Computed values

Sn2SiGeO8 (space group Pmmm) by MACE-MPA-0 (machine-learned potential) -> B0 202 GPa
CdZn4Se3Te2 (space group R3m) by PBEsol -> B0 54 GPa
ZrCuSn₂ (space group P4/nmm) by PET-OMat-S (machine-learned potential) -> B0 92 GPa
Cs3KCl4 (space group Pm-3m) by PET-MAD-S 1.6 (machine-learned potential) -> B0 15 GPa
MnSnO₃ (space group R32) by SevenNet-l3i5 (machine-learned potential) (remark: not the ground state) -> B0 143 GPa; vs experiment: MnSnO3 (perovskite, Pnma): bulk modulus = 196 GPa (powder, isothermal, high-pressure phase, extrapolated to zero pressure, K' assumed 4, diamond anvil cell XRD)
ordered InTe₀.₂₅Se₀.₅S₀.₂₅ (space group P3m1) by PBE+D3(BJ) -> B0 28 GPa
rocksalt CaTe by PBEsol -> B0 41 GPa; vs experiment: bulk modulus = 42 GPa (NaCl type, mean cation polyhedral modulus, equals crystal's by symmetry)
HfZrTi₃MoN₆ (space group Cm) by PET-OMat-S (machine-learned potential) -> B0 255 GPa
Ti2SnO6 (space group C222) by rigid-ion Morse (force field) -> B0 83 GPa
SrCdGeTe₄ (space group P-42m) by PET-OMat-S+D3(BJ) (machine-learned potential) -> B0 26 GPa
V4Fe4Bi3As (space group P-43m) by PBEsol -> B0 166 GPa
ordered CdS₀.₂Se₀.₄Te₀.₄ (space group Cm) by Stillinger-Weber (force field) -> B0 49 GPa
Co₂NiCu₂Al₅ (space group P4mm) by PET-OMat-S (machine-learned potential) -> B0 143 GPa
ordered AgCd₀.₅Hg₀.₅AsS₃ (space group P1) by PET-OMat-S (machine-learned potential) -> B0 27 GPa
L12 PdPt₃ by PBE -> B0 226 GPa
RuGeO₄ (space group Cmmm) by SevenNet-l3i5 (machine-learned potential) -> B0 224 GPa
MgAgN (space group Pnma) by PET-OMAD-S (machine-learned potential) -> B0 118 GPa
Fe₂CoAl (space group P4/mmm) by EAM (force field) (remark: doubtful: it relaxed to a cell whose proportions differ from the given one's by over 8%) -> B0 130 GPa
Sn2Ge2TeSe3 (space group Cm) by MACE-MPA-0 (machine-learned potential) -> B0 26 GPa
Na3AsSe4 (space group P-421c) by PBEsol -> B0 22 GPa
ordered GaAs₀.₂₅P₀.₂₅Sb₀.₅ (space group Pm) by r2SCAN -> B0 64 GPa
PdPtTe₂ (space group C2/m) by PET-OMAD-S (machine-learned potential) -> B0 73 GPa
ordered Mg₀.₂Cd₀.₆Zn₀.₂Te (space group R3m) by SevenNet-0 (machine-learned potential) -> B0 36 GPa
HfZr3Si4S4 (space group I4mm) by PET-OMat-S+D3(BJ) (machine-learned potential) -> B0 132 GPa